- LaInTe2 (R3m), +2% uniaxial strain along [11-20]: vdW-DF total energy per atom referenced to zero strain 1.590 meV/atom, axial stress under uniaxial loading (tensile positive) 0.601 GPa